DFT results

At the DD-PBE0 on HSE06 geometries level, As on Si's site next to interstitial F in diamond cubic Si [Fd-3m] (charge +1, spin 1/2, about Cs symmetry, nucleus: F with 2 Si at 1.73 to 1.84 Å, part of the defect, 1.84 Å from the atom with the most spin) (remark: this charge is never the stable one; probably depends on the cell's size) shows a ∫(ρ↑ − ρ↓) dV over the atom's Voronoi cell of 0.021 electrons.
According to DD-PBE0 on HSE06 geometries, the C_i–N_i pair in 4H-SiC (4H polytype, charge 0, spin 1/2, about C1 symmetry, nucleus: Si with 4 C at 1.85 to 1.91 Å, 2.44 Å from the atom with the most spin, mean of 2 alike) (remark: this charge is never the stable one) has a ∫(ρ↑ − ρ↓) dV over the atom's Voronoi cell of 0.032 electrons.